Q: What does harmonic transition-state theory on RPBE//rev-vdW-DF2 give for cyclo[C(CH2CH3)CH2CH2CH2CH]* → cyclo[C(CH2CH3)CH2CH2CHCH]* + H* on Mo(110)?
A: The log10 of the forward rate constant in s⁻¹ at 200 °C is 9.3, the log10 of the forward rate constant in s⁻¹ at 300 °C is 9.9, the log10 of the forward rate constant in s⁻¹ at 400 °C is 10.4, the log10 of the reverse reaction rate per site in s⁻¹ at unit coverages and 300 °C is 5.5 and the log10 of the reactive sticking coefficient at 300 °C is -8.5.

Task: estimate the transition-state theory on r²SCAN+rVV10 result for acetylacetone (enol) adsorbed on methylated amorphous SiO2 (a model of SiOCH), with 2.8 Si-CH3 and 1.4 OH per nm² (1.45 nm² cell, gas at 10 Pa) (remark: not checked against measurements; one patch of a glass that a learned potential made; the slab may have a lower form).
Answer: log10(equilibrium coverage) of the molecularly adsorbed species at 250 °C, as a fraction of sites and with reactions neglected -6.1

Q: What does harmonic transition-state theory on r²SCAN+rVV10//rev-vdW-DF2 give for the elementary step SiHF3* → SiHF2* + F* on Si-terminated MoSi2(10-11) (hexagonal phase) (remark: the same calculation in rev-vdW-DF2 missed its lab check on barriers; the surface itself rearranges; a pose with a barely broken bond is lower)?
A: The log10 of the reverse reaction rate per site in s⁻¹ at unit coverages and 300 °C is 2.5.

Task: estimate the DFT-HSE06 result for Au at the Zr position (AuZr) in monoclinic zirconium(IV) oxide (space group P2_1/c) (charge-state-specific ground-state geometry) (remark: the supercell may bias an open shell's anisotropy; not checked against measurements).
Answer: rate of change of the formation energy with equibiaxial tensile strain in (001), charge +2, Fermi level at the top of the valence band 108 meV/% and strain derivative of the defect formation energy under uniaxial tension along [100], charge state +2, Fermi level at the VBM 62 meV/%

Q: What does DFT-r2SCAN give for an O atom (bonded to 1 Ga and 2 Zn; 3.24 Å from the defect) at an O vacancy (charge +2; the missing O was bonded to 1 In, 2 Ga and 1 Zn; nearest metals Zn at 2.3 Å, In at 2.6 Å, Ga at 2.8 Å, Ga at 2.9 Å and Ga at 3.1 Å) in amorphous In-Ga-Zn oxide (In:Ga:Zn = 1:3:6) (remark: such values missed their lab check; a learned potential made the glass)?
A: The ¹⁷O QCC (C_Q) is 4.59 MHz and the EFG asymmetry parameter η is 0.66.

Q: What does PBEsol on r²SCAN geometries give for Ti substituting for C at the (111) coherent twin boundary in carbon (C) (space group Fd-3m) (net charge 0 e) (remark: not checked against measurements)?
A: The ΔE_seg (site adjacent to the fault plane, nearest position, negative = segregation favored) is -0.153 eV and the segregation energy at the lowest-energy site near the fault (negative = bound) is -0.455 eV.

Task: estimate the ωB97X-D3(BJ) result for the insertion channel of the gas-phase SiH2 + SiH3CH3 reaction leading to CH3SiH2SiH3.
Answer: reaction entropy change ΔS at 298 K and a pressure of 1 bar -137.3 J/(mol K) and ΣZPE(products) − ΣZPE(reactants) 14.8 kJ mol⁻¹

Q: What does r²SCAN molecular dynamics give for one impact of a neutral 25 eV Ar atom on chlorinated monoclinic HfO2(-111), with 2.3 terminal Cl and 6.9 bridging Cl per nm² (incident along the normal, aimed at a point 0.1 Å from the highest atom, which is Cl, on a line that passes 0.07 Å from Cl 2.1 Å above the top and 0.70 Å from Hf 0.2 Å below the top, slab at 0 K, depths below the host's highest atom, negative above it) (remark: one trajectory, not a mean)?
A: The projectile d_NN (t = 78.6 fs) is 3.62 Å, the projectile d_NN (t = 115.4 fs) is 3.64 Å, the projectile d_NN (t = 154.4 fs) is 3.81 Å and the projectile d_NN (t = 193.4 fs) is 3.98 Å.

Task: estimate the B2GP-PLYP-D3(BJ)//ωB97X-D3(BJ) result for the gas-phase ion-pair formation e⁻ + OsCp → Os⁺ + Cp⁻ + e⁻ (remark: not checked against measurements; a structure keeps a stray imaginary mode).
Answer: 0 K thermochemical threshold energy 10.18 eV

Task: estimate the CCSD(T)//ωB97X-D3(BJ) result for gaseous P(SH) (name: (sulfanyl)phosphorus) (remark: not checked against measurements).
Answer: negative-ion vertical detachment energy 1.35 eV

Q: What does CCSD(T)//PBE0-D3(BJ) give for the gas-phase reaction Hf(MeCp)(NMe2)3 → Hf(MeCp)H(NMe2)2 + MeN=CH2 (remark: not checked against measurements)?
A: The reaction enthalpy ΔH_r at T = 298 K is 181.0 kJ mol⁻¹.

Task: estimate the optB88-vdW//rev-vdW-DF2 result for the (100) surface of HfSi (space group Pnma) (outer planes as cut: Hf/Hf/Si/Si at depths of 0.0/1.0/1.9/2.5 Å, axes: 6.9 × 3.8 × 5.2 Å) (remark: not checked against measurements).
Answer: surface energy σ (at mid-range chemical potentials) 3.2 J/m^2

Q: What does LAK + Boltzmann transport with a constant mean free path give for Au2SrGe2 (space group I4/mmm) (cell and coordinates from the r²SCAN meta-GGA) (remark: not checked against measurements)?
A: The orbital magnetoresistance with the field perpendicular to the current (three-axis average, field × mean free path = 100 T nm) is 1.1 %, the orbital magnetoresistance with the field perpendicular to the current (three-axis average, field × mean free path = 1000 T nm) is 27 %, the longitudinal orbital magnetoresistance Δρ/ρ at Bℓ = 100 T nm, averaged over three axes is 0.27 % and the longitudinal orbital magnetoresistance Δρ/ρ at Bℓ = 1000 T nm, averaged over three axes is 7.8 %.

Task: estimate the ωB97M-V//ωB97X-D3(BJ) result for gas-phase elimination of an atomic hydrogen anion from SiH2F⁻ to leave SiHF (remark: not checked against measurements).
Answer: energy change on dissociation at 0 K 3.10 eV

Task: estimate the rev-vdW-DF2 result for SiMe3(NHSiMe3) adsorbed on Ru(0001), with a full layer of H in fcc hollows (intact molecule, surface coverage 0.99 nm^-2) (remark: not checked against measurements).
Answer: E_ads (negative for stable adsorption) -0.58 eV

Q: What does rev-vdW-DF2 on r²SCAN+rVV10 geometries give for the reaction Si-H + H2 → Si-H + H2 of one molecule with one Si-H bond in SiN:H (amorphous, H content 20 at.%, model Si44N62H26) (at one Si–H bond of length 1.48 Å chosen for a low saddle-point energy, with nearest neighbours 1 H and 3 N for the attacked atom and 1 Si for the leaving atom) (remark: barely checked against measurements; the glass is a bond-switching model; other bonds change too; probably about 0.2 eV too low, to judge by coupled cluster on molecules)?
A: The energy of the transition state with respect to the separated reactants (free molecule and glass) is 1.78 eV and the reaction barrier measured from the molecule's most stable state beside the bond is 1.97 eV.